uncoated AlN(10-10) substrate, ordered monolayer of the phosphonic acid C6H2F5O3P (R-PO(OH)2 → RPO3H* + H*, R = pentafluorophenyl, H* on a surface anion), Γ = 4.32 molecules nm⁻², 2/cell; BEEF-vdW on rev-vdW-DF2 geometries (remark: not checked against measurements; protons moved, so the layer isn't quite the equation's product; the molecules pull a cation off the surface, and may etch it); reaction energy per molecule (from the uncoated surface and the gas, negative if favourable) -5.34 eV